First-principles data

Within HSE06+D3(BJ), CaAl2S4 in R-3m is found to have a C13 of 22.10 GPa, a C33 of 61.57 GPa, a C44 of 16.21 GPa and a Poisson's ratio (Hill) of 0.285. Within PBEsol, ordered Mg0.25Cd0.25Hg0.5S in I-42m is found to have a C13 of 53.36 GPa, a C33 of 69.74 GPa, a C44 of 24.52 GPa, a Poisson's ratio (Hill) of 0.373, a speed of sound (longitudinal, polycrystalline) of 3.808 km s⁻¹ and a transverse wave speed c_T in a polycrystalline solid of 1.711 km s⁻¹. Li2AlBS4 in I-4 was studied in PBEsol, where its C13 equals 51.28 GPa, its C33 equals 69.75 GPa, its C44 equals 42.95 GPa, its Poisson's ratio (Hill) equals 0.301, its speed of sound (longitudinal, polycrystalline) equals 6.534 km s⁻¹ and its transverse wave speed c_T in a polycrystalline solid equals 3.487 km s⁻¹. Within PBEsol, MgGeN2 in R-3m is found to have a C13 of 53.99 GPa, a C33 of 432.4 GPa, a C44 of 130.7 GPa, a Poisson's ratio (Hill) of 0.193, a speed of sound (longitudinal, polycrystalline) of 8.556 km s⁻¹ and a transverse wave speed c_T in a polycrystalline solid of 5.275 km s⁻¹. Ag2ZnGeS4 in I-42m was studied in HSE06, where its C13 equals 51.76 GPa, its C33 equals 91.94 GPa, its C44 equals 28.08 GPa, its Poisson's ratio (Hill) equals 0.339, its speed of sound (longitudinal, polycrystalline) equals 4.460 km s⁻¹ and its transverse wave speed c_T in a polycrystalline solid equals 2.204 km s⁻¹. Within HSE06, TaNb2Ga in P4/mmm is found to have a C13 of 120.1 GPa, a C33 of 298.2 GPa, a C44 of 80.55 GPa, a Poisson's ratio (Hill) of 0.301, a speed of sound (longitudinal, polycrystalline) of 5.310 km s⁻¹ and a transverse wave speed c_T in a polycrystalline solid of 2.833 km s⁻¹. K3Ag3Sb2 in R-3m was studied in PBEsol, where its C13 equals 13.27 GPa, its C33 equals 41.18 GPa, its C44 equals 11.96 GPa, its Poisson's ratio (Hill) equals 0.286, its speed of sound (longitudinal, polycrystalline) equals 2.792 km s⁻¹ and its transverse wave speed c_T in a polycrystalline solid equals 1.529 km s⁻¹. Within PBEsol, Zr2CO in R-3m is found to have a C13 of 143.2 GPa, a C33 of 324.9 GPa, a C44 of 134.6 GPa, a polarization-averaged intraband plasma energy of 6.011 eV, a bare in-plane plasma frequency ω_p,ab of 6.811 eV and an intraband plasma frequency ω_p (E ∥ c) of 3.954 eV. Within PBEsol, CdTiBr6 in R-3 is found to have a C13 of 17.45 GPa, a C33 of 53.10 GPa, a C44 of 15.16 GPa, a Poisson's ratio (Hill) of 0.261, a speed of sound (longitudinal, polycrystalline) of 3.016 km s⁻¹ and a transverse wave speed c_T in a polycrystalline solid of 1.716 km s⁻¹. Within HSE06, K2TiH6 in P-62m is found to have a C13 of 9.82 GPa, a C33 of 125.2 GPa, a C44 of 19.69 GPa, a Poisson's ratio (Hill) of 0.233, a speed of sound (longitudinal, polycrystalline) of 6.037 km s⁻¹ and a transverse wave speed c_T in a polycrystalline solid of 3.562 km s⁻¹. Sc3Mn2Pd in P4/mmm was studied in PBEsol, where its C13 equals 84.39 GPa, its C33 equals 153.5 GPa, its C44 equals 53.94 GPa, its max. atomic spin moment m_s equals 1.990 μ_B, its Poisson's ratio (Hill) equals 0.294 and its speed of sound (longitudinal, polycrystalline) equals 4.880 km s⁻¹. Within PBEsol, YScZnAg in P4mm is found to have a C13 of 65.02 GPa, a C33 of 107.8 GPa, a C44 of 42.56 GPa, a polarization-averaged intraband plasma energy of 3.121 eV, a bare in-plane plasma frequency ω_p,ab of 3.496 eV and an intraband plasma frequency ω_p (E ∥ c) of 2.186 eV.